fluorinated α-Al2O3 (0001) surface with an F coverage of 10.2 nm⁻², reaction Al(hfac)2* + F* → Al vacancy + AlF(hfac)2(g) at a top Al atom (originally bonded to 3 F and 3 O), after surface restructuring, in a cell of 1.37 nm²
functional: ωB97M-V//r2SCAN+rVV10
remark: not checked against measurements; a state may be metastable; the starting site has a lower form; the surface has many rebuilt forms, and lower ones may exist
E_des(etch product): 4.82 eV

m-HfO2(-111) fluorinated to 18.3 F per nm², reaction Hf(C2H5)2* + 2 F* → Hf vacancy + HfF2(C2H5)2(g) at a top Hf atom (originally bonded to already come out onto the surface, 6.3 Å from its site, and has 6 F), after surface restructuring, in a cell of 1.31 nm²
functional: HSE06-D3(BJ)//r2SCAN+rVV10
remark: not checked against measurements; the surface has many rebuilt forms, and lower ones may exist; the surface is metastable, as it has a lower form
E_des(etch product): 2.67 eV

(10-10) LaCl3, reaction La(hfac)2* + Cl* → La vacancy + LaCl(hfac)2(g) at a top La atom (originally bonded to 8 Cl), 1.96 nm² surface cell
functional: rev-vdW-DF2//r2SCAN+rVV10
remark: not checked against measurements
E_des(etch product): 3.81 eV

chlorinated monoclinic HfO2(-111), with 9.2 Cl per nm², reaction Hf(HCOO)2* + 2 Cl* → Hf vacancy + HfCl2(HCOO)2(g) at a top Hf atom (originally bonded to 4 O and 3 Cl), 1.31 nm² cell
functional: RPBE//r2SCAN+rVV10
remark: not checked against measurements; includes the strain of a crowded layer; may include a rearrangement of the surface
E_des(etch product): 0.24 eV

amorphous HfF4, reaction HfBr4* → Hf vacancy + HfBr4(g) at a top Hf atom (originally bonded to 6 F), 1.39 nm² cell
functional: ωB97M-V//r2SCAN+rVV10
remark: not checked against measurements; a state may be metastable; one site of one small amorphous model
E_des(etch product): 2.09 eV

fluorinated bixbyite In2O3(111), with 3.4 F per nm², reaction InI2* + F* → In vacancy + InFI2(g) at a top In atom (originally bonded to 3 O and 3 F), 1.78 nm² cell
functional: rev-vdW-DF2//r2SCAN+rVV10
remark: not checked against measurements; a state may be metastable
E_des(etch product): 4.58 eV

fluorinated β-Ga2O3(010), with 11.6 F per nm², reaction Ga(NMe2)2* + F* → Ga vacancy + GaF(NMe2)2(g) at a top Ga atom (originally bonded to 3 F and 2 O), 1.37 nm² cell
functional: r2SCAN+rVV10
remark: not checked against measurements; a state may be metastable; the surface is metastable, as it has a lower form
E_des(etch product): 5.74 eV

surface site with coordination number 5 on α-AlF3(01-12), reaction Al(CH3)3* → Al vacancy + Al(CH3)3(g) at a top Al atom (originally bonded to 5 F), 1.92 nm² surface cell
functional: RPBE//r2SCAN+rVV10
remark: not checked against measurements; a state may be metastable; includes a rearrangement of the surface
E_des(etch product): 0.51 eV

delta-ZnCl2 (100), reaction Zn(Me2amd)* + Cl* → Zn vacancy + ZnCl(Me2amd)(g) (Me2amd = N,N'-dimethylacetamidinate) at a top Zn atom (originally bonded to 4 Cl), 1.82 nm² surface cell
functional: ωB97M-V//r2SCAN+rVV10
remark: not checked against measurements
E_des(etch product): 2.79 eV

β-ZrF4(100) with one added ZrF4 unit, reaction Zr(NMe2)* + 3 F* → ZrF3(NMe2)(g) at the added Zr atom (originally bonded to 6 F), 1.54 nm² cell
functional: RPBE//r2SCAN+rVV10
remark: not checked against measurements
E_des(etch product): -0.08 eV

(10-14) NiCl2, reaction Ni(PMe3)2* + 2 Cl* → Ni vacancy + NiCl2(PMe3)2(g) at a top Ni atom (originally bonded to 5 Cl), 1.44 nm² surface cell
functional: RPBE//r2SCAN+rVV10
remark: not checked against measurements; another spin state is close in energy; its electronic state is in doubt
E_des(etch product): -0.43 eV

MgCl2(10-14), reaction Mg(NMe3)* + 2 Cl* → Mg vacancy + MgCl2(NMe3)(g) at a top Mg atom (originally bonded to 5 Cl), 1.56 nm² cell
functional: rev-vdW-DF2//r2SCAN+rVV10
remark: not checked against measurements
E_des(etch product): 2.82 eV

(01-12) InF3, reaction In(OCH3)* + 2 F* → In vacancy + InF2(OCH3)(g) at a top In atom (originally bonded to 6 F), 1.17 nm² surface cell
functional: r2SCAN+rVV10
remark: not checked against measurements
E_des(etch product): 5.23 eV

(001) CuCl2, reaction CuBr2* → Cu vacancy + CuBr2(g) at a top Cu atom (originally bonded to 4 Cl), 1.67 nm² surface cell
functional: rev-vdW-DF2//r2SCAN+rVV10
remark: not checked against measurements; a lower magnetic state may exist; its electronic state is in doubt
E_des(etch product): 2.64 eV

CdF2(111), reaction CdCl* + F* → Cd vacancy + CdFCl(g) at a top Cd atom (originally bonded to 7 F), 1.50 nm² cell
functional: HSE06-D3(BJ)//r2SCAN+rVV10
remark: not checked against measurements
E_des(etch product): 4.20 eV

adsorbate-free MgO(100), reaction Mg(CH3COO)2* + 2 H* (on O) → Mg vacancy holding 2 H + Mg(CH3COO)2(g) at a top Mg atom (originally bonded to 5 O), 1.41 nm² surface cell
functional: ωB97M-V//r2SCAN+rVV10
remark: not checked against measurements; a state may be metastable
E_des(etch product): 3.09 eV